Simulation summary

## thermal ALD of Mo on Mo(321) from Mo(N(CH3)2)4, then O3, then H2, doses: 10 Pa for 2 s then 100 Pa for 10 s then 100 Pa for 10 s, with 5 s purges
a mean-field microkinetic model on r2SCAN+rVV10//rev-vdW-DF2 (worse than guessing on published processes) results
remark: this model missed its lab check; every site acts as a step edge in the model; the model has no sink for the precursor's carbon, so any that stays limits growth; saturation is unsure, as dense layers rebuild the surface; no growth of Mo, with solid MoO2 favoured; that may be false, as this functional puts deposition too far uphill
net growth per cycle (GPC) of Mo at 100 °C: 0.00 atoms/nm²
net growth per cycle (GPC) of Mo at 200 °C: 0.00 atoms/nm²
net growth per cycle (GPC) of Mo at 300 °C: 0.00 atoms/nm²

## thermal ALD process for MoSi2 with MoF6 as the first precursor and Si2H6 as the second reactant on Si-terminated tetragonal MoSi2(112), doses: 10 Pa for 2 s then 100 Pa for 10 s, with 5 s purges
a mean-field microkinetic model on rev-vdW-DF2 (worse than guessing on published processes) results
remark: this model missed its lab check; some by-products' volatility is assumed; saturation is unsure, as dense layers rebuild the surface; self-limited growth; the amount may depend on the film's assumed reach
net growth per cycle (GPC) of Mo at 300 °C: 3.5 atoms/nm²
net growth per cycle (GPC) of Si at 300 °C: 7.1 atoms/nm²
net growth per cycle (GPC) of Mo at 400 °C: 4.7 atoms/nm²
net growth per cycle (GPC) of Si at 400 °C: 9.4 atoms/nm²